DFT results

DFT (r2SCAN) predicts that Ni4Zn8In (I4/mmm) has a nickel electric field gradient (V_zz) of -2.82 ×10²¹ V/m², an EFG asymmetry parameter η at the Ni site of 0.49, a magnitude of the Ni quadrupole coupling constant of 11.1 MHz, a highest-frequency Ni NQR line of 5.75 MHz, an indium electric field gradient (V_zz) of 4.42 ×10²¹ V/m² and an EFG asymmetry parameter η at the In site of 0.00.
r²SCAN+U predicts that Ba₄Mn₃ZrO₁₂ (R3̄m) has a calculated a_V (lowest direct gap) of -3.89 eV, a volume scaling exponent of the magnetic moment of 0.40 and a hydrostatic bulk modulus of 134 GPa.
r²SCAN+rVV10 gives EuIn₂As₂ (P6₃/mmc) a plasma frequency ω_p of 0.47 eV, a r.m.s. Fermi speed of 3.94 ×10⁵ m/s, a ρ_0 × λ of 950 ×10⁻¹⁶ Ω m², an ω_p,min of 0.43 eV, a largest principal value of ω_p of 0.55 eV and a figure of merit ρλ along the optimal transport axis of 704 ×10⁻¹⁶ Ω m².
r²SCAN+U gives CrO(PO4) (Cc) a m_e* of 49.00 m₀.
r²SCAN+rVV10 predicts that Cs₂HgF (C2/m) has a PDOS(E_F) of mercury 5d orbitals per eV per atom of Hg of 0.004 and a PDOS(E_F) of fluorine 2p orbitals per eV per atom of F of 0.007.
DFT (r2SCAN) gives Sc₃Ir₄Ga (Pmmm) an average net Bader charge per Sc atom of 1.63 e, an average net Bader charge per Ir atom of -1.39 e and an average net Bader charge per Ga atom of 0.66 e.
DFT (r2SCAN) predicts that SmRhGe (Pnma) has a modulus of elasticity in shear of 48.7 GPa, an elastic modulus of 129 GPa, a Poisson's ratio of 0.32, a ρ of 9.29 g/cm3, a hydrostatic bulk modulus of 117 GPa and a Ranganathan–Ostoja-Starzewski anisotropy index of 0.85.
r²SCAN shifted to the HSE06 gap gives chalcopyrite BeSnN₂ a refractive index perpendicular to the c axis at 589 nm of 2.58 and a refractive index along the c axis at 589 nm of 2.45.